Simulation summary

compound & case & method & remark & lower limit of the base-10 logarithm of the rate of uptake on TiN(100) relative to that on HfO2 at 150 °C & lower limit of the base-10 logarithm of the rate of uptake on TiN(100) relative to that on HfO2 at 250 °C & lower limit of the base-10 logarithm of the rate of uptake on TiN(100) relative to that on HfO2 at 350 °C & upper limit of log10 of the uptake rate on TiN(100) over that on HfO2 at 150 °C & upper limit of log10 of the uptake rate on TiN(100) over that on HfO2 at 250 °C & upper limit of log10 of the uptake rate on TiN(100) over that on HfO2 at 350 °C \\
\hline
bare TiN(100) versus amorphous HfO2 with 6.7 OH per nm² & initial uptake of tris(cyclopentadienyl)lanthanum with no inhibitor, precursor pressure of 10 Pa & transition-state theory on optB88-vdW//r²SCAN+rVV10 (no better than guessing on published processes) & r2SCAN+rVV10 missed its lab check on sticking probabilities; first steps on ideal surfaces, not a film's selectivity; one patch of a glass that a learned potential made; the limits are for a further step that takes 1 s or no time; this approach missed its lab check on selectivity; uptake on TiN(100) may be too high & -2.8 & -3.2 & -3.4 & 0.0 & 0.0 & 0.0 \\